Crystal	Space group	Theory	Volume [Å³/atom]
CdSiSb2	I-42d	r2SCAN+rVV10	30